First-principles data

HSE gives the (001) facet of O₇P₂V (space group #4) (outermost layer O (out of PO₂), subsurface PO (out of PO₂) and O, from the bulk band edges) an ionization potential of 10.32 eV.

HSE predicts that the (110) facet of Mg₄MnSeTe₄ (space group #82) (outermost layer a half layer of Te, subsurface Mg, from the bulk band edges) has an ionization potential of 6.50 eV.

r²SCAN predicts that the (101) facet of Bi₂MgNi₂Zr (space group #122) (outermost layer a half layer of Ni, subsurface MgBi, from the bulk band edges) has an ionization potential of 3.95 eV.

HSE gives the (001) facet of BaFe₄InO₇ (space group #4) (outermost layer Fe, subsurface O, from the bulk band edges) an ionization potential of 5.13 eV.

r2SCAN+rVV10 gives the (011) surface of AgAlTeSe (space group I212121) (ending in Ag over Te, from the bulk band edges) an ionization potential of 5.56 eV.

r²SCAN predicts that the (0001) facet of BiO₆SrTa (space group #163) (outermost layer a half layer of Sr, subsurface 3 O, from the bulk band edges) has an ionization potential of 5.68 eV.

r2SCAN+rVV10 predicts that the (0001) facet of SSe₃W₂ (space group #187) (outermost layer Se, subsurface W, Se, Se, W, Se and S, from the bulk band edges) has an ionization potential of 5.09 eV.

r2SCAN+rVV10 predicts that the (101) facet of La₂OSe₂ (space group #62) (outermost layer Se (out of LaSe), subsurface La (out of LaSe) and Se, from the bulk band edges) has an ionization potential of 5.95 eV.

r²SCAN gives the (401̄) facet of CoS₄Zr₂ (space group #8) (outermost layer 2 S, subsurface 2 Zr, from the bulk band edges) an ionization potential of 5.00 eV.

HSE predicts that the (110) facet of CuInSSe (space group #24) (outermost layer Se, subsurface CuIn, from the bulk band edges) has an ionization potential of 5.68 eV.

HSE predicts that the (110) facet of AgGaS₄Zn₂ (space group #121) (outermost layer AgGaS₂, subsurface S, from the bulk band edges) has an ionization potential of 6.54 eV.

r2SCAN+rVV10 gives the (001) facet of MgSb₂Sn (space group #122) (outermost layer a half layer of Sb, subsurface MgSn, from the bulk band edges) an ionization potential of 4.95 eV.

HSE gives the (001) facet of Mg₂N₈Si₅ (space group #9) (outermost layer Si, subsurface N, from the bulk band edges) an ionization potential of 6.36 eV.

HSE gives the (110) surface of AgHg2InS4 (space group I-42m) (ending in half a plane of Hg2S2 over AgInS2, from the bulk band edges) an ionization potential of 6.37 eV.

r2SCAN+rVV10 predicts that the (012̄) facet of C₇H₇NO₅U (space group #2) (outermost layer H (out of O₂H₃), subsurface O₂H₂ (out of O₂H₃) and C, from the bulk band edges) has an ionization potential of 6.69 eV.

HSE predicts that the (001) facet of Ba₂GaLiS₄ (space group #11) (outermost layer Ba, subsurface S, from the bulk band edges) has an ionization potential of 4.59 eV.

r2SCAN+rVV10 gives the (11-20) surface of MgCdTe2 (space group R3m) (ending in MgCdTe2 over MgCdTe2, from the bulk band edges) an ionization potential of 5.74 eV.

HSE gives the (010) facet of CuSiF₆·4H₂O (space group #14) (outermost layer H, subsurface H and O, from the bulk band edges) an ionization potential of 8.03 eV.

HSE predicts that the (311) facet of GeNi₄O₈Ti (space group #216) (outermost layer a half layer of Ni, subsurface 4 O and Ge, from the bulk band edges) has an ionization potential of 7.30 eV.

HSE predicts that the (0001) facet of rhombohedral Cr₂S₃ (outermost layer a half layer of Cr, subsurface 3 S, from the bulk band edges) has an ionization potential of 5.20 eV.

r2SCAN+rVV10 predicts that the (100) facet of GaScSr₂Te₅ (space group #36) (outermost layer GaScSr2Te5, subsurface GaScSr2Te5, from the bulk band edges) has an ionization potential of 4.84 eV.

r²SCAN predicts that the (100) facet of Ga₄O₉Sr₃ (space group #2) (outermost layer O, subsurface Sr, from the bulk band edges) has an ionization potential of 5.54 eV.

r²SCAN predicts that the (010) surface of BaZrSi2O7 (space group P21/c) (ending in Zr over Ba, from the bulk band edges) has an ionization potential of 5.28 eV.

HSE gives the (11-1) surface of CsSbO2 (space group C2/c) (ending in O over Sb, from the bulk band edges) an ionization potential of 5.29 eV.